Simulation summary

reaction NH* + O* → OH* + N* on Ni2Al3(10-11)
functional: non-spin-polarized r²SCAN+rVV10//rev-vdW-DF2
remark: the same calculation in rev-vdW-DF2 missed its lab check; these minima needn't be the lowest
forward barrier height from the neighbouring reactant-side minimum to the transition state: 0.667 eV
reverse activation barrier from the local minimum immediately after the transition state: 1.720 eV